First-principles data

BEEF-vdW predicts that Mg2Zn4S5N in Pc (large pair separation) (remark: doubtful: it includes the strain energy of another functional's geometry) has a binding energy Eb of the defect pair (negative for attraction) of -0.234 eV.
LDA gives RhAuCuZn in F-43m a calculated energy band gap of 0.0 eV.
HSE06 gives the (100) surface of LiSr2RuO6 in I4/m (8.2 Å film) a calculated energy band gap of 0.0 eV.
AM05 gives Ge substituting for B (next to 1 C) in B6C in R-3m (1 in 48) a density of states within about 0.4 eV of the Fermi energy of 0.085 states/eV per atom.
PBEsol predicts that nitrogen-site phosphorus (PN) (next to 4 Al) in WMoAl2N4 in P3m1 (1 in every 16 substituted) has a calculated ε(lowest unoccupied) − ε(highest occupied) of 0.000 eV.
r2SCAN gives LiCuHPS4 in P1 an average volume per atom of 18 Å³ per atom.
r2SCAN predicts that the (001) surface of Ge2Si in P21 (11.7 Å thick hydrogen-passivated film) has a VBM depth below vacuum of 5.1 eV.
WC gives MgZnHg4Se6 in Cm (remark: doubtful: it includes the strain energy of another functional's geometry) an energy relative to the composition-weighted average of MgHg2Se3 and ZnHg2Se3 in their Imm2 forms of 0.979 meV atom⁻¹.
TM predicts that AgGaSn2 in P4/mmm has a density of states within about 0.4 eV of the Fermi energy of 0.398 states/eV per atom.
HSE06 predicts that neutral antisite gold on the zinc sublattice (AuZn) in CaAu6Zn6 in P6/mmm (39-site supercell) has a density of states within about 0.4 eV of the Fermi energy of 0.286 states/eV per atom.
HSE06 predicts that a neutral Ga-on-In antisite (site 2 of 5) in In5Ga3As4Sb4 in P1 (32-atom cell, from the pure elements) (remark: doubtful: it includes the strain energy of another functional's geometry) has an E_form of -0.2 eV.
rev-vdW-DF2 predicts that Sn4Ge4Se5Te3 in Pm has an average volume per atom of 27 Å³ per atom.